MACE-MPA-0 (machine-learned potential) run on Hf2NbPt in Fm-3m finished: min. optical phonon freq. at Γ (imag. as negative) = 100.4 cm⁻¹